First-principles data

gold in Fm-3m, free-standing (111) nanofilm (thickness 1.43 nm), 6 atomic layers by DFT (r2SCAN) (remark: not checked against measurements) → energy per atom relative to the bulk crystal at 0 K 0.134 eV per atom, energy relative to bulk, normalised to the nominal surface area (T = 0 K) 0.87 J/m^2
Mo (110), bare, reaction Hf(NMe2)4 → Hf(NMe2)3* + NMe2* (Hf(NMe2)4 = tetrakis(dimethylamido)hafnium) at a full inhibitor layer of pyridine (bound by pyridine → C5H4N* + ½ H2; 4.6 per nm²), 1.54 nm² cell, gas at 10 Pa by transition-state theory on rev-vdW-DF2//r2SCAN+rVV10 (remark: not checked against measurements; a higher saddle may lie on the way; with estimated vibrations) → log10 of the site-normalized net reaction rate in s⁻¹ at 150 °C, with competing channels neglected -44.9, log10 of the site-normalized net reaction rate in s⁻¹ at 250 °C, with competing channels neglected -37.5, log10 of the site-normalized net reaction rate in s⁻¹ at 350 °C, with competing channels neglected -32.5
wurtzite gallium nitride in P6_3mc, W(i) migration, path: the lowest for long-range travel within one plane, charge +2 by DFT-PBEsol (remark: a rival form or path lies close; the supercell may bias an open shell's anisotropy; not checked against measurements) → strain derivative of the migration barrier for biaxial strain in the (001) plane (tensile positive) -134 meV/%, minimum strain derivative of the migration barrier over orientations, uniaxial stress along [100] (tensile strain positive) -72 meV/%, maximum strain derivative of the migration barrier over orientations, uniaxial stress along [100] (tensile strain positive) -27 meV/%
bare Cu(111), C atom (bonded to 3 H and P; one of 3 alike) of intact adsorbed PMe3, coverage 1.14 per nm² by RPBE ΔSCF on r2SCAN+rVV10 geometries (remark: its lab check passed, but had no case like this; the hole is probably overscreened in this small cell) → EB(C 1s) (EF = 0, calibrated to one experimental line) 284.94 eV
hydrogenated amorphous silicon carbonitride (SiCN:H) with 21% H (modelled as Si46N32C26H28), reaction Si-H + NH3 → Si-NH2 + H2 of one molecule with one Si-H bond, at one 1.47 Å bond picked as typical, with the attacked Si bonded to 1 H, 2 N and 1 C, and the leaving H to 1 Si by rev-vdW-DF2 on r2SCAN+rVV10 geometries (remark: barely checked against measurements; the glass is a bond-switching model; other bonds change too; this glass's gap and easiest reactions may be those of defects; probably about 0.2 eV too low, to judge by coupled cluster on molecules; the highest of 2 saddles) → energy of the activated complex relative to the free gas and the bare glass 2.06 eV, activation barrier ΔE‡ referenced to the molecule's most stable precursor state at the bond 1.65 eV
GaN (wurtzite), Ca content 4.17% and Ti content 4.17% of cation sites, stress-free, one quasi-random Ga44Ca2Ti2N48 cell, uniform polarization reversal through the layered hexagonal structure by DFT (r2SCAN) (remark: the same calculation in r2SCAN+rVV10 missed its lab check; real films switch at far lower fields) → forward-switching intrinsic Ec, from the steepest gradient of the energy–polarization path 37.0 MV/cm, theoretical intrinsic coercivity from the steepest slope of the polarization-reversal path, backward 36.8 MV/cm
ruthenium in P6_3/mmc, free-standing (0001) nanofilm (thickness 1.71 nm), 8 atomic layers, with 7.9 H atoms/nm² adsorbed in an ordered layer on the top face, 300 K, current along [11-20] by DFT (r2SCAN) (remark: not checked against measurements) → width-normalized ballistic conductance at ΔEF = -0.2 eV 29.4 G₀/nm, width-normalized ballistic conductance at ΔEF = -0.1 eV 29.7 G₀/nm, width-normalized ballistic conductance at ΔEF = +0.1 eV 30.6 G₀/nm, width-normalized ballistic conductance at ΔEF = +0.2 eV 33.1 G₀/nm
non-crystalline InGaZnO4, Zn atom (bonded to 4 O; 2.91 Å from the defect) at interstitial H (charge +1; as a hydroxyl; nearest metals Zn at 2.5 Å, Ga at 2.5 Å, In at 2.6 Å, Zn at 2.6 Å and In at 2.9 Å) by HSE06 on r2SCAN geometries (remark: such values missed their lab check; a learned potential made the glass; includes a lasting rearrangement of the glass) → ⁶⁷Zn quadrupole coupling C_Q (eQV_zz/h) 21.6 MHz
β-Si3N4(0001) with surface group densities of 6.0 nm⁻² for OH and 6.0 nm⁻² for NH, etch step (*N)2(*NH)SiF + H2O(g) → (*N)(*NH)SiF(OH) + *NH (H2O breaking the Si-N back bond (to *N)), 1.50 nm² cell by r2SCAN+rVV10 (remark: the surface is metastable, as it has a lower form) → newly formed Si–O bond distance in the product state 1.65 Å, newly formed N–H bond distance in the product state 1.01 Å
a-HfO2/a-SiO2 capacitor with TiN(001) top and bottom electrodes and an extra 1.7 O atoms per nm², O atom (bonded to 2 Hf at 1.97 Å with an angle of 157°; 3.2 Å from the defect's centre; 4.5 Å into the amorphous HfO2 from the electrode's outer plane) at Al on Hf's site (2.4 Å into the amorphous HfO2 from the electrode's outer plane) in a stack by PBEsol ΔSCF on r2SCAN geometries (remark: atoms' shifts narrowly missed their lab check; one small model of the interface; includes a wider rearrangement of the stack; the shift's zero is unsure by a few tenths of an eV) → O 1s BE shift (reference: mean peak position in defect-free amorphous HfO2, 3–5.5 Å from the metal) -1.09 eV, initial-state O 1s binding-energy shift with respect to the mean peak position 3–5.5 Å from the metal in amorphous HfO2 without the defect -1.04 eV, final-state contribution to the O 1s core-level shift relative to the average line 3 to 5.5 Å from the metal in defect-free amorphous HfO2 -0.05 eV
diamond (carbon), Ni(C), net spin 0 μB at charge +2 and 1 μB at charge +1 by DD-r2SCAN (remark: such values missed their lab check) → emission FWHM at 0 K for electron capture in charge state +2 0.23 eV
gaseous GaF3(CO), name: carbonyltrifluorogallium by ωB97M-V without VV10//ωB97X-D3(BJ) → dipole moment 3.28 D